Crystal & System & Theory & Remark & Electric quadrupole coupling constant C_Q of the O-17 nucleus [MHz] \\
\hline
amorphous InGaZnO4 of low density (5.24 g/cm³) & O atom (bonded to 2 In and 1 Zn at 1.95 to 2.13 Å), defect-free, quenched sample 8 & HSE06 on r2SCAN geometries & such values missed their lab check; a learned potential made the glass & 5.21 \\